## gaseous Ru(CH2CHCHCH2)(CO)3, partial pressure 10 Pa in 100 Pa of N<sub>2</sub>
unimolecular rate theory on r2SCAN-D4//PBE0-D3(BJ) results
remark: the same calculation in ωB97M-V missed its lab check on main-group rates
log10 of an upper bound on the total one-step unimolecular decomposition rate in s⁻¹ (100 °C): -7.2
log10 of an upper bound on the total one-step unimolecular decomposition rate in s⁻¹ (200 °C): -1.7
log10 of an upper bound on the total one-step unimolecular decomposition rate in s⁻¹ (300 °C): 1.8
log10 of an upper bound on the total one-step unimolecular decomposition rate in s⁻¹ (400 °C): 4.1
temperature at which an upper bound on the total one-step unimolecular decomposition rate reaches 0.01 s⁻¹: 195 °C

## gaseous SiI3N(C(CH3)(NCH3))(CH3), partial pressure 10 Pa in 100 Pa of N<sub>2</sub>
unimolecular rate theory on ωB97M(2)//PBE0-D3(BJ) results
remark: the same calculation in ωB97M-V missed its lab check on main-group rates; faster routes may be missing
log10 of an upper bound on the total one-step unimolecular decomposition rate in s⁻¹ (100 °C): -20.9
log10 of an upper bound on the total one-step unimolecular decomposition rate in s⁻¹ (200 °C): -12.7
log10 of an upper bound on the total one-step unimolecular decomposition rate in s⁻¹ (300 °C): -7.4
log10 of an upper bound on the total one-step unimolecular decomposition rate in s⁻¹ (400 °C): -3.7
temperature at which an upper bound on the total one-step unimolecular decomposition rate reaches 0.01 s⁻¹: 460 °C

## gaseous Al(EtCp)I2, partial pressure 10 Pa in 100 Pa of N<sub>2</sub>
unimolecular rate theory on CCSD(T)//PBE0-D3(BJ) results
remark: the same calculation in ωB97M-V missed its lab check on main-group rates; faster routes may be missing
log10 of an upper bound on the total one-step unimolecular decomposition rate in s⁻¹ (100 °C): -13.5
log10 of an upper bound on the total one-step unimolecular decomposition rate in s⁻¹ (200 °C): -7.8
log10 of an upper bound on the total one-step unimolecular decomposition rate in s⁻¹ (300 °C): -4.2
log10 of an upper bound on the total one-step unimolecular decomposition rate in s⁻¹ (400 °C): -1.6
temperature at which an upper bound on the total one-step unimolecular decomposition rate reaches 0.01 s⁻¹: 380 °C

## gaseous Al(CH3)2I, partial pressure 10 Pa in 100 Pa of N<sub>2</sub>
unimolecular rate theory on CCSD(T)//PBE0-D3(BJ) results
remark: the same calculation in ωB97M-V missed its lab check on main-group rates
log10 of an upper bound on the total one-step unimolecular decomposition rate in s⁻¹ (100 °C): -29.4
log10 of an upper bound on the total one-step unimolecular decomposition rate in s⁻¹ (200 °C): -19.4
log10 of an upper bound on the total one-step unimolecular decomposition rate in s⁻¹ (300 °C): -12.8
log10 of an upper bound on the total one-step unimolecular decomposition rate in s⁻¹ (400 °C): -8.2
temperature at which an upper bound on the total one-step unimolecular decomposition rate reaches 0.01 s⁻¹: 615 °C

## gaseous Ru(CH3)Cp(CO)2, partial pressure 10 Pa in 100 Pa of N<sub>2</sub>
unimolecular rate theory on CCSD(T)//PBE0-D3(BJ) results
remark: the same calculation in ωB97M-V missed its lab check on main-group rates
log10 of an upper bound on the total one-step unimolecular decomposition rate in s⁻¹ (100 °C): -10.1
log10 of an upper bound on the total one-step unimolecular decomposition rate in s⁻¹ (200 °C): -4.0
log10 of an upper bound on the total one-step unimolecular decomposition rate in s⁻¹ (300 °C): -0.1
log10 of an upper bound on the total one-step unimolecular decomposition rate in s⁻¹ (400 °C): 2.7
temperature at which an upper bound on the total one-step unimolecular decomposition rate reaches 0.01 s⁻¹: 245 °C

## gaseous NbCp(CO)4, partial pressure 10 Pa in 100 Pa of N<sub>2</sub>
unimolecular rate theory on ωB97M(2)//PBE0-D3(BJ) results
remark: the same calculation in ωB97M-V missed its lab check on main-group rates; the fastest channel needs a change of spin, so may be far slower; a ground state's spin is unsure
log10 of an upper bound on the total one-step unimolecular decomposition rate in s⁻¹ (100 °C): -6.5
log10 of an upper bound on the total one-step unimolecular decomposition rate in s⁻¹ (200 °C): -0.8
log10 of an upper bound on the total one-step unimolecular decomposition rate in s⁻¹ (300 °C): 2.9
log10 of an upper bound on the total one-step unimolecular decomposition rate in s⁻¹ (400 °C): 5.1
temperature at which an upper bound on the total one-step unimolecular decomposition rate reaches 0.01 s⁻¹: 175 °C

## gaseous Al(CH3CH(CH2)CH3)2(CH2CHCH2), partial pressure 10 Pa in 100 Pa of N<sub>2</sub>
unimolecular rate theory on r2SCAN-D4//PBE0-D3(BJ) results
remark: the same calculation in ωB97M-V missed its lab check on main-group rates
log10 of an upper bound on the total one-step unimolecular decomposition rate in s⁻¹ (100 °C): -1.3
log10 of an upper bound on the total one-step unimolecular decomposition rate in s⁻¹ (200 °C): 1.8
log10 of an upper bound on the total one-step unimolecular decomposition rate in s⁻¹ (300 °C): 3.8
log10 of an upper bound on the total one-step unimolecular decomposition rate in s⁻¹ (400 °C): 5.3
temperature at which an upper bound on the total one-step unimolecular decomposition rate reaches 0.01 s⁻¹: 80 °C

## gaseous AlH(CH3)F, partial pressure 10 Pa in 100 Pa of N<sub>2</sub>
unimolecular rate theory on ωB97M-V//PBE0-D3(BJ) results
remark: this method missed its lab check on main-group rates
log10 of an upper bound on the total one-step unimolecular decomposition rate in s⁻¹ (100 °C): -32.0
log10 of an upper bound on the total one-step unimolecular decomposition rate in s⁻¹ (200 °C): -22.0
log10 of an upper bound on the total one-step unimolecular decomposition rate in s⁻¹ (300 °C): -15.4
log10 of an upper bound on the total one-step unimolecular decomposition rate in s⁻¹ (400 °C): -10.8
temperature at which an upper bound on the total one-step unimolecular decomposition rate reaches 0.01 s⁻¹: 760 °C

## gaseous WO2F2, partial pressure 10 Pa in 100 Pa of N<sub>2</sub>
unimolecular rate theory on ωB97M(2)//PBE0-D3(BJ) results
remark: the same calculation in ωB97M-V missed its lab check on main-group rates
log10 of an upper bound on the total one-step unimolecular decomposition rate in s⁻¹ (100 °C): -63.3
log10 of an upper bound on the total one-step unimolecular decomposition rate in s⁻¹ (200 °C): -46.5
log10 of an upper bound on the total one-step unimolecular decomposition rate in s⁻¹ (300 °C): -35.6
log10 of an upper bound on the total one-step unimolecular decomposition rate in s⁻¹ (400 °C): -28.1

## gaseous TaCl3, partial pressure 10 Pa in 100 Pa of N<sub>2</sub>
unimolecular rate theory on CCSD(T)//PBE0-D3(BJ) results
remark: the same calculation in ωB97M-V missed its lab check on main-group rates; the fastest channel needs a change of spin, so may be far slower; a ground state's spin is unsure
log10 of an upper bound on the total one-step unimolecular decomposition rate in s⁻¹ (100 °C): -49.6
log10 of an upper bound on the total one-step unimolecular decomposition rate in s⁻¹ (200 °C): -36.4
log10 of an upper bound on the total one-step unimolecular decomposition rate in s⁻¹ (300 °C): -27.9
log10 of an upper bound on the total one-step unimolecular decomposition rate in s⁻¹ (400 °C): -21.9

## gaseous TaBr4, partial pressure 10 Pa in 100 Pa of N<sub>2</sub>
unimolecular rate theory on ωB97M(2)//PBE0-D3(BJ) results
remark: the same calculation in ωB97M-V missed its lab check on main-group rates; a ground state's spin is unsure
log10 of an upper bound on the total one-step unimolecular decomposition rate in s⁻¹ (100 °C): -34.7
log10 of an upper bound on the total one-step unimolecular decomposition rate in s⁻¹ (200 °C): -23.9
log10 of an upper bound on the total one-step unimolecular decomposition rate in s⁻¹ (300 °C): -17.2
log10 of an upper bound on the total one-step unimolecular decomposition rate in s⁻¹ (400 °C): -12.6

## gaseous CH3C(CH3)NC(CH3)O, partial pressure 10 Pa in 100 Pa of N<sub>2</sub>
unimolecular rate theory on ωB97M-V//PBE0-D3(BJ) results
remark: this method missed its lab check on main-group rates; faster routes may be missing
log10 of an upper bound on the total one-step unimolecular decomposition rate in s⁻¹ (100 °C): -24.7
log10 of an upper bound on the total one-step unimolecular decomposition rate in s⁻¹ (200 °C): -15.3
log10 of an upper bound on the total one-step unimolecular decomposition rate in s⁻¹ (300 °C): -9.2
log10 of an upper bound on the total one-step unimolecular decomposition rate in s⁻¹ (400 °C): -4.9
temperature at which an upper bound on the total one-step unimolecular decomposition rate reaches 0.01 s⁻¹: 490 °C

## gaseous cyclo[C(CH3)CH2CH2CHCHCH], partial pressure 10 Pa in 100 Pa of N<sub>2</sub>
unimolecular rate theory on CCSD(T)//PBE0-D3(BJ) results
remark: the same calculation in ωB97M-V missed its lab check on main-group rates; faster routes may be missing
log10 of an upper bound on the total one-step unimolecular decomposition rate in s⁻¹ (100 °C): -27.7
log10 of an upper bound on the total one-step unimolecular decomposition rate in s⁻¹ (200 °C): -18.3
log10 of an upper bound on the total one-step unimolecular decomposition rate in s⁻¹ (300 °C): -12.1
log10 of an upper bound on the total one-step unimolecular decomposition rate in s⁻¹ (400 °C): -7.8
temperature at which an upper bound on the total one-step unimolecular decomposition rate reaches 0.01 s⁻¹: 600 °C

## gaseous NbF3, partial pressure 10 Pa in 100 Pa of N<sub>2</sub>
unimolecular rate theory on PBE0-D3(BJ) results
remark: the same calculation in ωB97M-V missed its lab check on main-group rates; a ground state's spin is unsure
log10 of an upper bound on the total one-step unimolecular decomposition rate in s⁻¹ (100 °C): -60.9
log10 of an upper bound on the total one-step unimolecular decomposition rate in s⁻¹ (200 °C): -45.2
log10 of an upper bound on the total one-step unimolecular decomposition rate in s⁻¹ (300 °C): -35.1
log10 of an upper bound on the total one-step unimolecular decomposition rate in s⁻¹ (400 °C): -28.0

## gaseous Ti(CH3)2Cp2, partial pressure 10 Pa in 100 Pa of N<sub>2</sub>
unimolecular rate theory on PBE0-D3(BJ) results
remark: the same calculation in ωB97M-V missed its lab check on main-group rates
log10 of an upper bound on the total one-step unimolecular decomposition rate in s⁻¹ (100 °C): -3.8
log10 of an upper bound on the total one-step unimolecular decomposition rate in s⁻¹ (200 °C): 1.0
log10 of an upper bound on the total one-step unimolecular decomposition rate in s⁻¹ (300 °C): 4.1
log10 of an upper bound on the total one-step unimolecular decomposition rate in s⁻¹ (400 °C): 6.0
temperature at which an upper bound on the total one-step unimolecular decomposition rate reaches 0.01 s⁻¹: 130 °C

## gaseous CHCCHCHCCH, partial pressure 10 Pa in 100 Pa of N<sub>2</sub>
unimolecular rate theory on ωB97M(2)//PBE0-D3(BJ) results
remark: the same calculation in ωB97M-V missed its lab check on main-group rates; faster routes may be missing
log10 of an upper bound on the total one-step unimolecular decomposition rate in s⁻¹ (100 °C): -43.4
log10 of an upper bound on the total one-step unimolecular decomposition rate in s⁻¹ (200 °C): -30.4
log10 of an upper bound on the total one-step unimolecular decomposition rate in s⁻¹ (300 °C): -22.0
log10 of an upper bound on the total one-step unimolecular decomposition rate in s⁻¹ (400 °C): -16.1